DFT results

According to r²SCAN+rVV10, IrSbP [P21, No. 4] has a density ρ of 10.33 g/cc and a crystal binding energy relative to isolated atoms of 5.17 eV per atom.
At the r²SCAN level, V7N9 [P63/mcm, No. 193] (spin-paired calculation) shows a density ρ of 5.46 g/cc, a crystal binding energy relative to isolated atoms of 5.73 eV per atom and a D(EF) of 0.66 per eV per atom.
According to r²SCAN, BaNb8O14 [Pbam, No. 55] has a density ρ of 6.39 g/cc, a decomposition energy ΔEd (compound minus competing phases) of -26 meV/atom and a crystal binding energy relative to isolated atoms of 6.83 eV per atom.
According to r²SCAN, Ti3ReNiCu3 [P4mm, No. 99] has a density ρ of 8.94 g/cc, a decomposition energy ΔEd (compound minus competing phases) of 1 meV/atom, a crystal binding energy relative to isolated atoms of 5.03 eV per atom and a D(EF) of 0.40 per eV per atom.